{"compound": "bare copper(111)", "system": "reaction HfCp(NMe2)3 → C11H22HfN3* + H* (by C-H scission; HfCp(NMe2)3 = (cyclopentadienyl)tris(dimethylamido)hafnium) at a full inhibitor layer of butylphosphonic acid (bound by BuPO3H2 → PC4H10O3* + ½ H2; 5.4 per nm²), less one molecule per cell,, supercell area 1.48 nm², p_gas = 10 Pa", "method": "transition-state theory on r²SCAN+rVV10", "remark": "not checked against measurements; a surface atom is drawn up, over an unknown barrier; from a constrained structure, not a true saddle; the final products' energy is unknown; the inhibitors move aside, over an unknown barrier; the reference layer relaxed to a lower form; with estimated vibrations", "log10 of the site-normalised net rate (s⁻¹) at 150 °C, parallel reactions not considered": -31.5, "log10 of the site-normalised net rate (s⁻¹) at 250 °C, parallel reactions not considered": -26.0, "log10 of the site-normalised net rate (s⁻¹) at 350 °C, parallel reactions not considered": -22.2}